Computed values

We ran DFT (r2SCAN) on P42/nmc ZrO<sub>2</sub> with S replacing 1.56% of the anions (fully relaxed Zr<sub>32</sub>O<sub>63</sub>S supercell) (remark: the same calculation in r2SCAN+rVV10 missed its lab check; the tetragonal cell is distorted, and is tetragonal only on average; functionals disagree widely) and found that its average low-frequency dielectric constant at constant strain is 43.9, its minimum principal value of the static relative permittivity tensor at fixed strain is 19.2, its middle principal static relative permittivity at fixed strain is 53.9 and its highest principal static relative permittivity at constant strain is 58.7.

When the band of the symmetric Si-H stretch of SiH3 bonded to Si (one mode per cell) at the reacting site after the step Si2H6(g) → SiH3* + SiH3* (at two bonded surface atoms (bare Si and bare Ge)) on otherwise H-covered Si(110) (1.3 nm² cell) is calculated with DFT (PBEsol) (remark: not checked against measurements; the product may have lower forms), the IR intensity per cell with the field normal to the surface is 6.2 km/mol.

We ran HISS on a near-interfacial O_i defect in the SiO<sub>2</sub>-on-4H-SiC(11-20) structure (0.6 Å into amorphous SiO<sub>2</sub> from interface 1, bonded to 2 Si at charge +2 and to 2 Si at charge -2, E<sub>F</sub> at the VBM of 4H-SiC, relative to O<sub>2</sub> molecules) (remark: one site in one model; its rebonding leaves an atom further out short of a bond; not converged with the cell's size; its depth differs with its charge; not checked against measurements) and found that its E<sub>form</sub>(q = -2) is 3.94 eV.

When a surface O atom (bonded to Si, and to Ga of the adsorbate; accepting an H bond from O; 0.1 Å below the adsorbate-free surface's top heavy atom) beside reacted Ga(NEt2)3 (turned into C12H31GaN3 (with H from the slab, on O)) on α-cristobalite SiO2(101) with 4.9 single silanols per nm² (coverage 0.61 per nm²) is calculated with r²SCAN ΔSCF on r²SCAN+rVV10 geometries (remark: its lab check passed, but had no case like this; other products may be lower), the O 1s BE (vs. E<sub>vac</sub> of the adsorbate-free surface, one-point calibration to experiment) is 536.63 eV, the O 1s relative binding energy (substrate line set to zero) is -1.34 eV, the O 1s XPS shift due to initial-state effects, measured from the substrate's own peak is -0.74 eV and the final-state contribution to the O 1s core-level shift relative to the substrate peak is -0.60 eV.

When the gas-phase protolysis HfF4 + (CH3)2NNH2 → Hf(CH3N(CH3)NH)F3 + HF is calculated with collision-limit rate theory on r²SCAN-D4//ωB97X-D3(BJ) (remark: the same calculation in ωB97M-V missed its lab check on rates; no saddle was found, and the real rate may be far lower), the upper bound on log10 k<sub>HPL</sub> at 100 °C (k in cm³/molecule/s) is -18.4, the upper bound on log10 k<sub>HPL</sub> at 200 °C (k in cm³/molecule/s) is -16.7, the upper bound on log10 k<sub>HPL</sub> at 300 °C (k in cm³/molecule/s) is -15.6 and the upper bound on log10 k<sub>HPL</sub> at 400 °C (k in cm³/molecule/s) is -14.7.

We ran rev-vdW-DF2 on SiCl<sub>4</sub>* → SiCl<sub>3</sub>* + Cl* on Co/Si-terminated CoSi(100) with 0.6 iPr-dad per nm² (1.56 nm² cell, iPr-dad: 1,4-diisopropyl-1,4-diazabutadiene) (remark: this method missed its lab check on clean surfaces' barriers; any barrier to entering the layer is left out; DFT didn't follow the whole path) and found that its apparent activation barrier, referenced to the gas-phase reactant is -0.42 eV.

We ran optB88-vdW//rev-vdW-DF2 on an adlayer of atomic Al on Al/Cu-terminated θ-CuAl2(101) (simulation cell of 1.41 nm² in the surface plane) (remark: not checked against measurements; at best metastable in rev-vdW-DF2) and found that its mean formation energy per adsorbate at 17.1 per nm², against Al(s) is 0.01 eV.

We ran r²SCAN+rVV10 on the band of the O-H stretch of OH bonded to two Zn (one mode per cell) at the reacting site after the step O-H* + O-AlMe2* → (O)2AlMe* + CH4 (earlier: AlMe3 monomer binds at O-H and loses Me as CH4) on amorphous InGaZnO<sub>4</sub> with a surface OH density of 6.9 nm⁻² (lateral cell size 1.2 nm²) (remark: not checked against measurements; one small patch, and a learned potential made the glass; noisy force constants; the product may have lower forms) and found that its IR intensity per cell with the field normal to the surface is 15 km/mol.

We ran ωB97X-D3(BJ) on gaseous Ga(NH2)(NHtBu)2 (name: amidobis(tert-butylamido)gallium) and found that its ZPE is 8.250 eV.

We ran r²SCAN ΔSCF on r²SCAN+rVV10 geometries on an O atom (bonded to C and Si, and to Ta of the surface) of intact adsorbed SiMe3(OMe) on distorted, bare (100) slab of cubic TaN (surface coverage 0.65 nm⁻²) (remark: its lab check passed, but had no case like this; the thin slab distorts; the surface is metastable, as it has a lower form; the slab is probably too thin, so it may be 0.4 eV off; at best metastable, as a reacted form is lower; the hole is probably overscreened in this small cell) and found that its BE(O 1s) relative to the Fermi edge with single-line experimental calibration is 534.20 eV.

When the second transition state in the aqueous oxidation of the Si-H bond of Si(OH)3-H by H2O2 with HF (3 further explicit waters, etchant at 1 mol/L, its parts already together, multistep oxidation; at this point: H-O forms, Si-H breaks, O-O breaks and H transfer) is calculated with ωB97M-V/SMD//B3LYP-D4, the Wiberg bond index of the Si–H bond to the leaving group is 0.54, the intrinsic atomic orbital partial charge on the central silicon atom is 1.72 e and the leaving H atom charge (IAO) is -0.20 e.

When the phosphorus-phosphorus pair (P<sub>Si</sub>–P<sub>Si</sub>) in hafnon (hafnium silicate) (charge -1, spin 1/2, about C1 symmetry, nucleus: Si with 4 O at 1.61 to 1.63 Å, 5.48 Å from the atom with the most spin) is calculated with PBEsol on HSE06 geometries (remark: this charge is never the stable one; the isotropic part lacks core polarization), the A<sub>iso</sub>(²⁹Si) is -2.87 MHz and the ²⁹Si anisotropic HFCC A<sub>aniso</sub> (A∥ = A<sub>iso</sub> + 2A_aniso) is -0.26 MHz.

When a C atom (in C14H17Ru; bonded to H and 2 C, and to 2 Ru of the surface) of reacted Ru(EtCp)2 (split into C14H17Ru (on Al and Ru) and H (on Ru)) on bare RuAl(110) surface (surface coverage 1.00 nm⁻²) is calculated with r²SCAN ΔSCF on r²SCAN+rVV10 geometries (remark: not checked against measurements; other products may be lower), the core-level C 1s binding-energy shift (relative to C bonded to H, 2 C and Ru in gaseous Ru(EtCp)2, the higher in binding energy of 2 such, after adding the adsorbate-free surface's work function) is -0.49 eV, the initial-state part of the C 1s shift (relative to C bonded to H, 2 C and Ru in gaseous Ru(EtCp)2, the higher in binding energy of 2 such, after adding the adsorbate-free surface's work function) is 2.18 eV and the final-state (screening) part of the C 1s shift (relative to C bonded to H, 2 C and Ru in gaseous Ru(EtCp)2, the higher in binding energy of 2 such, after adding the adsorbate-free surface's work function) is -2.67 eV.

When a Si atom (in C2H6ClSi; bonded to 2 C and Cl, and to O of the surface) of reacted SiMe2Cl2 (split into C2H6ClSi (on O) and Cl (on Al)) on bare α-Al2O3(0001) (coverage 0.73 per nm²) is calculated with r²SCAN on r²SCAN+rVV10 geometries (remark: other products may be lower), the initial-state Bader charge of Si (no core hole) is 2.90 e, the QTAIM charge of Si in the presence of the core hole, including the hole's charge is 2.24 e and the Bader electron gain ΔN of the adsorbate in response to core ionization (overestimates the transferred charge) is 0.26.

We ran r²SCAN-D4//ωB97X-D3(BJ) on gas-phase ligand exchange between WH<sub>2</sub>Cl<sub>3</sub> and SiH<sub>4</sub> to form WH<sub>3</sub>Cl<sub>2</sub> and SiH<sub>3</sub>Cl (remark: not checked against measurements; a structure keeps a stray imaginary mode; strong spin-orbit coupling is left out) and found that its enthalpy of the doublet transition state relative to the separated reactants at 298 K is 52.3 kJ/mol.

When the reaction Ir(cod)(Cp)* → Ir(Cp)* + cod* on Ir(211) precovered with 7.7 CO per nm² (1.82 nm² cell, cod: 1,5-cyclooctadiene) is calculated with r²SCAN+rVV10//rev-vdW-DF2 (remark: the same calculation in rev-vdW-DF2 missed its lab check on clean surfaces' barriers; the barrier may be too high, as the path starts above the reactants' lowest state; no saddle was found on the path), the barrier along the proposed path, relative to the adsorbed reactant is 5.97 eV and the apparent barrier along the proposed path, referenced to the gas-phase reactant is 3.90 eV.